First-principles data

SrAlGaS4 (I222) was studied in r²SCAN, where its highest phonon frequency at q = 0 for the cell used in the calculation equals 476.2 cm⁻¹ and its formation energy referenced to the I422 phases of SrAl2S4 and SrGa2S4 equals 1.291 meV per atom. Hg4STe3 (Cm) was studied in r²SCAN, where its highest phonon frequency at q = 0 for the cell used in the calculation equals 221.3 cm⁻¹. Ag2Zn2In2Se3S3 (P1) was studied in r²SCAN, where its highest phonon frequency at q = 0 for the cell used in the calculation equals 336.4 cm⁻¹ and its formation energy referenced to the Cm phases of AgZnInS3 and AgZnInSe3 equals 3.759 meV per atom. Within HSE, Ra4TeSeF4 (Cmmm) is found to have a highest phonon frequency at q = 0 for the cell used in the calculation of 270.7 cm⁻¹ and a formation energy referenced to the I4/mmm phases of Ra2TeF2 and Ra2SeF2 of 8.794 meV per atom.